Crystal; System; Functional; Nearest-neighbour Bi–Se distance, charge state -2 [angstrom]; Bi dopant offset from the lattice site at q = -2 [angstrom]
2H-WSe₂; Bi_W center; DD-RSH-CAM; 2.75; 0.16